DFT results

At the PET-MAD-S 1.6 (machine-learned potential) level, BC8 Sn (+1% uniaxial strain along [001]) shows an energy relative to the unstrained cell of 0.571 meV/atom and a uniaxial stress, positive in tension of 0.559 GPa.
At the PET-OMAD-S (machine-learned potential) level, a free-standing 2D crystal of SnPtSe$_4$ (+2% biaxial strain in its plane) shows an energy relative to the unstrained cell of 7.542 meV/atom and a mean in-plane stress, positive in tension of 1.442 N/m.